{"compound": "tetragonal LaAu2B2C", "space_group": "I4/mmm", "method": "DFT (r2SCAN)", "crystal density [g/cc]": 10.74, "mean NN distance [Å]": 1.990, "lattice parameter a [Å]": 3.942, "unit-cell parameter c [Å]": 11.27, "⟨d⟩ from the Au site to its 4 NNs [Å]": 2.397}
{"compound": "tetragonal lead tin selenide Pb3SnSe4", "space_group": "P4/mmm", "method": "DFT (r2SCAN)", "lattice parameter a [Å]": 4.343, "unit-cell parameter c [Å]": 12.28, "crystal density [g/cc]": 7.571, "mean NN distance [Å]": 3.047}
{"compound": "monoclinic ZrPt2S2Se4", "space_group": "Cm", "method": "BEEF-vdW", "average volume per atom [Å³/atom]": 24.5}
{"compound": "Mg3ZnSTe3", "space_group": "R3m", "method": "B1WC", "calculated minimum vertical band gap [eV]": 2.283}
{"compound": "orthorhombic CdHgSSe", "space_group": "Pmm2", "method": "DFT (r2SCAN)", "average volume per atom [Å³/atom]": 27.4}
{"compound": "monoclinic magnesium tungsten sulfide MgWS4", "space_group": "P2/c", "system": "(100) in-plane biaxial strain of -3%", "method": "DFT (r2SCAN)", "maximum first-shell bond length around tungsten [Å]": 2.544, "out-of-plane strain normal to (100) [%]": 3.341}
{"compound": "Sn2O3", "space_group": "P21/c", "system": "-1.5% biaxial strain in the (001) plane", "method": "DFT (r2SCAN)", "calculated minimum vertical band gap [eV]": 1.770}
{"compound": "orthorhombic intermetallic Ti4LiCu", "space_group": "Cmmm", "system": "lattice parameters set to Zr4LiCu values", "method": "DFT (r2SCAN)", "DOS near EF (about ±0.2 eV) [states/eV per atom]": 0.847}
{"compound": "trigonal Zr3SSeTe4", "space_group": "P3m1", "system": "(0001) in-plane biaxial strain of -1%", "method": "r2SCAN+rVV10", "out-of-plane strain normal to (0001) [%]": 0.595}
{"compound": "BeCdO2", "space_group": "I-42d", "system": "+2% uniaxial strain along [100]", "method": "SCAN+rVV10", "average volume per atom [Å³/atom]": 10.3}
{"compound": "rhombohedral ordered MgS0.2Se0.8", "space_group": "R3m", "method": "r2SCAN+D3(BJ)-ATM+SOC", "electron effective mass m* [m₀]": 0.23}
{"compound": "tetragonal sodium lithium scandium telluride NaLiSc2Te4", "space_group": "I-4", "method": "DFT (r2SCAN)", "remark": "without LO-TO splitting", "highest Γ-point phonon frequency [1/cm]": 257}
{"compound": "tetragonal intermetallic W2Ti2CuAl3", "space_group": "P4mm", "method": "PET-MAD-S 1.6 (machine-learned potential)", "lowest optical-branch frequency at the BZ center (negative for an imaginary mode) [1/cm]": 105.4}
{"compound": "rhombohedral zinc sulfide ZnS", "space_group": "R3m", "system": "(0001) in-plane biaxial strain of +1.5%", "method": "DD-r2SCANH", "calculated minimum vertical band gap [eV]": 3.738, "measured": "unstrained ZnS (β, F-43m): band gap = 3.6 eV (0 K)"}
{"compound": "tetragonal AgZnAsO4", "space_group": "I-4", "method": "DFT-PBEsol", "electron effective mass m* [m₀]": 0.33}
{"compound": "SrBa2Zn2Ga2", "space_group": "R-3m", "method": "PET-OMat-S (machine-learned potential)", "elastic stiffness c11 [GPa]": 24.54, "elastic stiffness c12 [GPa]": -2.75, "elastic stiffness c13 [GPa]": 0.06, "elastic stiffness c33 [GPa]": 0.53, "elastic stiffness c44 [GPa]": 0.10}